{"formula": "InAl2P2As", "sg": "Cm, #8", "case": "(010) slab, 6.0 Å thick film", "xc": "HSE", "theoretical E_g^dir [eV]": 1.401}